| Crystal | Space group | System | Theory | Remark | Result |
|---|---|---|---|---|---|
| TaSiGe | #151 | - | r²SCAN | - | aggregate shear-wave velocity VS 3.623 km/s; Debye temperature (elastic) 480.6 K |
| U4Pd3PtAu16 | #215 | - | GGA-PBEsol | - | volume per atom 18.6 Å³/atom |
| calcium tungstate (CaWO4) | #15 | substitutional cobalt impurity at the tungsten site, 1 of 4 replaced | HSE | - | unit-cell parameter a 5.227 angstrom; lattice parameter c 11.47 angstrom; average of the 4 shortest interatomic distances from the doping site 1.663 angstrom; volume change per atom -0.780 % |
| Sr2AgZn (110) surface | #123 | 10.9-Å-thick slab | OFR2 | doubtful: it includes the strain energy of another functional's geometry | surface formation energy 0.57 J/m2 |
| ordered Cd0.5Hg0.5Se0.5Te0.5 | #26 | - | HSE | - | computed lowest direct band-gap energy E_dir 0.656 eV |
| Y5TiN6 | #12 | substitutional oxygen impurity at the nitrogen site (site 1 of 2), 1 of 18 replaced | r2SCAN+D3(BJ) | - | N(E) within ~0.4 eV of EF 0.206 states/eV per atom |
| HfTiN2 | R-3m | neutral Ti-on-Hf antisite, 28-atom cell, from the pure elements | r2SCAN+SOC | - | energy of formation -0.15 eV |
| ZrFe2Al | #71 | - | r²SCAN | doubtful | Voigt–Reuss–Hill shear modulus 35.53 GPa; Hill-averaged Young's modulus 96.54 GPa; isotropic Poisson ratio (VRH) 0.359; longitudinal sound velocity vl (polycrystalline) 5.038 km/s; aggregate shear-wave velocity VS 2.365 km/s; Debye temperature (elastic) 321.2 K |
| Zr2MnRh (110) surface | #123 | 6.8-Å-thick slab | HISS | - | computed Eg 0.00 eV |
| CaPtSi (001) surface | #198 | 6.3-Å-thick slab | GGA-PBEsol | - | computed Eg 0.00 eV |
| Cu3TaSe2Te2 | #35 | substitutional silver impurity at the copper site (site 2 of 2), 1 of 12 replaced | PET-OMAD-S (machine-learned potential) | - | substitution energy E_sub 0.20 eV |
| Ir3Fe2Ni2 | #63 | - | r²SCAN | doubtful | mixing energy relative to Ir3Ni4 and Ir3Fe4 in the I4/mmm structure -41.13 meV atom⁻¹ |